Simulation summary

Compound & Symmetry & Case & expt. & Method & Remark & Formation energy from the elements [eV/atom] \\
\hline
TaMoCuAl5 & P4/mmm, tetragonal & - & - & optB88-vdW & doubtful: it includes the strain energy of another functional's geometry & -0.23 \\
Pb6TeS2Se3 & Cm & - & - & r²SCAN & doubtful: it includes the strain energy of another functional's geometry & -0.59 \\
moissanite-6H (silicon carbide) & - & started as P63mc & formation enthalpy = -65.2 kJ/mol (6H, 298 K) & LDA & - & -0.27 \\
HfPtSi2 & Pmmm & - & - & SCAN & doubtful: it includes the strain energy of another functional's geometry & -0.61 \\
Ga5P2As3 & R3m & - & - & GGA-PBEsol & - & -0.34 \\
CoMnB$_2$ & #31 & - & - & GGA-PBE & - & -0.42 \\
Ga$_{13}$Mn$_4$Ca$_7$ & #6 & - & - & GGA-PBE & - & -0.26 \\
HfCdBr$_6$ & #146 & - & - & LDA & doubtful: it includes the strain energy of another functional's geometry & -1.49 \\